First-principles data

Crystal & Space group & System & Method & Elastic stiffness coefficient c33 [GPa] & Elastic stiffness coefficient c44 [GPa] & Poisson's ratio (Hill) \\
\hline
HgCl2 & R-3m & - & rev-vdW-DF2 & 23.81 & 5.14 & 0.414 \\
ordered AlSe0.5S0.5 & P-6m2 & lattice fixed to that of Ga2SeS & PBE+D3 & 47.34 & 11.01 & 0.253 \\